First-principles data

We ran PBEsol on the band of the O-H stretch of hydrogen-bonded OH bonded to Si (the highest in wavenumber of 3 such; one mode per cell) at the reacting site after the step O-H* + SiMe3(NEt2) → O-SiMe2(NEt2)* + CH4 on amorphous SiO2 with 4.1 OH per nm² (1.5 nm² cell) (remark: not checked against measurements; one small patch, and a learned potential made the glass; the product may have lower forms; rough, from few k-points) and found that its infrared intensity (per cell, summed over both in-plane directions) is 1200 km/mol.
We ran PBEsol on the band of the umbrella of GeH3 bonded to Ge (one mode per cell) at the reacting site after the step Ge2H6(g) → Ge2H5* + H* (at two bonded surface atoms (bare Si and bare Si)) on otherwise H-covered Si(110) (1.3 nm² cell) (remark: not checked against measurements; the product may have lower forms) and found that its infrared intensity (per cell, field normal to the surface) is 46 km/mol.
We ran PBEsol on the band of the rock of CH3 bonded to C (mixed with the rock of CH3 bonded to N; the higher in wavenumber of 2 such; 2 modes per cell) at the reacting site before the step N-Hf(NH2)(NEtMe)2* + NH3 → N-Hf(NH2)2(NEtMe)* + HNEtMe (earlier: Hf(NEtMe)4 binds at N-H and loses NEtMe as HNEtMe, then NH3 replaces the grafted group's NEtMe with NH2, releasing HNEtMe) on NH2/NH-terminated β-Si3N4(0001) (6.0 NH2 nm⁻², 6.0 NH nm⁻²) (A_cell = 1.5 nm²) (remark: not checked against measurements; rough, from few k-points) and found that its infrared intensity (per cell, summed over both in-plane directions) is 14 km/mol.
We ran r²SCAN+rVV10 on the band of the antisymmetric C-H stretch of CH3 bonded to C (3 modes per cell) at the reacting site after the step O-H* + AlEt3 → O-AlEt2* + C2H6 on hydroxylated m-HfO2(-111) surface (OH coverage: 2.3 nm⁻² terminal, 2.3 nm⁻² bridging) (A_cell = 1.3 nm²) (remark: not checked against measurements; the product may have lower forms) and found that its infrared intensity (per cell, field normal to the surface) is 68 km/mol.